According to DFT (PBEsol), NbSbTiZr (#139) has a calculated band gap of 0.00 eV.
At the DFT (PBEsol) level, C₄HfMoNb₂ (#12) (-0.75% uniaxial strain parallel to [001]) shows a calculated band gap of 0.00 eV.